Computed values

(100)-oriented Ba$_{4}$Bi$_{2}$Te surface (I-42d, No. 122) by r2SCAN+rVV10 -> VBM depth below vacuum 3.6 eV
(01-12)-oriented HfTaN$_{3}$ surface (R-3, No. 148) by DFT (r2SCAN) -> VBM depth below vacuum 5.0 eV
(10-14)-oriented CaZn(CO$_{3}$)$_{2}$ surface (R-3, No. 148) by DFT (r2SCAN) -> VBM depth below vacuum 6.5 eV
(001)-oriented LaYI$_{4}$Br$_{2}$ surface (C2, No. 5) by DFT (r2SCAN) -> VBM depth below vacuum 7.1 eV
B6O3N4 (P63/m), (0001) surface by DFT (r2SCAN) -> VBM depth below vacuum 6.5 eV
TiSi2O6 (Pbca), (210) surface by DFT (r2SCAN) -> VBM depth below vacuum 7.9 eV
LuAsO4 (I41/amd), (100) surface by DFT (r2SCAN) -> VBM depth below vacuum 7.9 eV
(001)-oriented Mg$_{2}$VO$_{3}$ surface (Immm, No. 71) by DFT (r2SCAN) -> VBM depth below vacuum 1.9 eV
Ba3NF3 (R-3), (0001) surface by r2SCAN+rVV10 -> VBM depth below vacuum 2.5 eV
(210)-oriented ZnGeSe$_{3}$ surface (P222$_{1}$, No. 17) by DFT (r2SCAN) -> VBM depth below vacuum 5.9 eV
(001)-oriented CaTi$_{4}$O$_{8}$ surface (P-1, No. 2) by r2SCAN+U+rVV10 -> VBM depth below vacuum 1.9 eV
(11-20)-oriented ordered CdTe$_{0.75}$S$_{0.25}$ surface (R3m, No. 160) by r2SCAN+rVV10 -> VBM depth below vacuum 5.6 eV
(011)-oriented K$_{2}$PbOTe surface (P-1, No. 2) by DFT (r2SCAN) -> VBM depth below vacuum 3.6 eV
(100)-oriented Cu$_{3}$TaTe$_{4}$ surface (P-43m, No. 215) by r2SCAN+rVV10 -> VBM depth below vacuum 4.5 eV
KCuHfS3 (Cmcm), (010) surface by r2SCAN+rVV10 -> VBM depth below vacuum 2.0 eV
(012)-oriented Ga$_{5}$Cr$_{3}$O$_{12}$ surface (P2$_{1}$/m, No. 11) by r2SCAN+U -> VBM depth below vacuum 5.4 eV